Simulation summary

| formula | system | method | remark | log10 of the forward rate per second (at 125 °C) | log10 of the forward rate per second (at 400 °C) |
|---|---|---|---|---|---|
| a C dangling bond (backed by three C, a C on a Si site of the top layer) near the interface of SiO2 on the polar faces of 4H-SiC (model 4) | 0.9 Å into the 4H-SiC from interface 1, the Si face, (0001), of 4H-SiC against SiO2, total charge 0, reaction: among the atoms of C• + NH3, a step that breaks Si-N and forms C-N | RPBE + transition-state theory with a kT/h prefactor | one path at one site in one model; a more direct path may be much lower; not checked against measurements | 7.7 | 10.1 |